Simulation summary

At the PET-OMAD-S (machine-learned potential) level, MgBaTe₂ (space group P4/mmm) (remark: doubtful: the cell and its end members may not have kept one structure) shows an enthalpy of mixing ΔH_mix from the Fm3̄m end members BaTe and MgTe of 223.4 meV/atom.